Ba3Si4P6 [P21/m, #11], selenium substitutional on phosphorus, 2e site at (0.1, 0.25, 0.41), most favorable growth conditions for the defect / r²SCAN with HSE06 band edges / defect formation energy at mid-gap: 0.93 eV